Simulation summary

CuInAl, (110) film, about 9 Å thick, with Tl for the outermost In; GGA-PBE (remark: doubtful); near-Fermi-level density of states (DOS, window half-width ≈ 0.2 eV): 0.468 states/eV per atom
CoFe (Cmmm), (010) surface, 12.0 Å film; GGA-PBEsol; near-Fermi-level density of states (DOS, window half-width ≈ 0.2 eV): 0.962 states/eV per atom; spin polarization P close to the Fermi level: -60.61 %; highest spin magnetic moment among all atomic sites: 2.786 μ_B
PdAu (P4/nmm), Ga substituting for Pd, 1 in 16; LAK (remark: doubtful: it includes the strain energy of another functional's geometry); substitution energy E_sub: -1.44 eV
ScMnNi2P2 (Pmc2_1), (010) surface plane, 6.9 Å thick layer; r²SCAN (remark: doubtful: it includes the strain energy of another functional's geometry); surface formation energy: 1.82 J m-2
monoclinic ZrO2 (P2_1/c), (001) surface plane, 7.8 Å thick layer; HSE06@PBE; IP: 8.37 eV
LaTaO4 (Cmc21), Mo substituting for Ta, 1 in 4; GGA-PBEsol; total magnetization of the cell: 1 μ_B; highest spin magnetic moment among all atomic sites: 0.681 μ_B
SnGe2Sb2Te6 (Cm), Sb_i^0, 33-site supercell, all Δμ = 0 relative to the elemental phases; PET-OMAD-S (machine-learned potential) (remark: doubtful: it includes the strain energy of another functional's geometry); E_f: 0.23 eV
ZrSnS4 (P2/m), freestanding sheet, 1-layer slab; B3LYP; calculated Eg^dir: 2.103 eV
Mn2Ru3 (Immm), (001) surface plane, 13.3 Å thick layer; GGA-PBE (remark: not the ground state); near-Fermi-level density of states (DOS, window half-width ≈ 0.2 eV): 1.304 states/eV per atom; spin polarization P close to the Fermi level: 15.90 %; highest spin magnetic moment among all atomic sites: 2.082 μ_B
SnS2 (I-42d); r²SCAN; calculated widest DOS gap near the Fermi level EF: 2.347 eV; calculated occupied-unoccupied gap: 2.347 eV [experimental value: SnS2 (CdI2 type, berndtite, P-3m1): band gap = 2.2 eV]
AuSn2 (Fm-3m), (111) surface plane, 15.3 Å thick layer; revPBE (remark: doubtful); near-Fermi-level density of states (DOS, window half-width ≈ 0.2 eV): 0.526 states/eV per atom
ZrSiC2 (R3m); GGA-PBEsol; lattice constant a: 3.291 Å; unit cell dimension c: 67.27 Å